Crystal & Symmetry & Method & Remark & S (undoped, τ ∝ 1/DOS, 300 K) [μV K⁻¹] & S (undoped, τ ∝ 1/DOS, 600 K) [μV K⁻¹] & S (undoped, τ ∝ 1/DOS, 900 K) [μV K⁻¹] \\
\hline
Ca3PbH2 & Cmcm, no. 63 & r2SCAN + SOC & The undoped crystal's own electrons and holes change the coefficient by 10 μV/K or more up to 10¹⁸ per cm³ at 300 K, up to 10¹⁹ at 600 K and up to 10¹⁹ at 900 K, and the second set's often at heavier doping and lower temperature too. Those values hang on the gap, and on giving electrons and holes the same relaxation time. r2SCAN usually makes a gap too narrow. HSE06 gives these bands a gap of 0.26 eV & -155 & -139 & -137 \\